Calculated properties

Calculations on the helium–sulfur neutral-atom pair in isolation (lowest state found, positive when the dipole vector (− to +) points toward S) with scalar-relativistic r2SCAN yield a μ at 0.05 Å separation of -0.33 D, a μ at 0.07 Å separation of -0.56 D, a μ at 0.1 Å separation of -0.81 D, a μ at 0.125 Å separation of -0.91 D, a μ at 0.15 Å separation of -0.92 D and a μ at 0.2 Å separation of -0.77 D.
Calculations on free-standing h-BN monolayer with an Ag adatom with r2SCAN+rVV10 (remark: not checked against measurements) yield a zero-charge defect formation energy, bulk fcc silver reservoir of 2.87 eV.